Computed values

At the r²SCAN level, 10^18.8 cm⁻³ Al-doped 4H-SiC from growth at 1800 °C and anion share 1 shows a log10 hole carrier concentration (cm-3) of 18.08, a log10 of the compensating charge concentration in cm⁻³ of 12.33 and a supersaturation of the dopant of -1.16 eV.